DFT results

Crystal; Case; Method; Ti–N(leaving group) Wiberg bond index; IAO net charge q(Ti) of the central atom [e]; IAO charge on the leaving N [e]
fourth transition state in the aqueous cleavage of the Ti-N bond of Ti(OH)3-NHTi(OH)3 (a cluster model of the oxidised surface of a nitride of Ti) by HO2⁻ (keeping its O-O bond); "3 further explicit waters, etchant at 1 mol/L, a path on which the metal first binds the new group; at this point: Ti-N breaks"; ωB97M-V/SMD//B3LYP-D4; 0.09; 1.45; -0.92